Simulation summary

We ran hybrid DFT (HSE06) on monoclinic ordered Al<sub>1.5</sub>In<sub>0.5</sub>S<sub>3</sub> (Cm) and found that its formation energy is -1.06 eV/atom.
We ran DFT (LDA) on trigonal SnCd<sub>2</sub>SSe<sub>2</sub> (P3m1) and found that its formation energy is -0.50 eV/atom.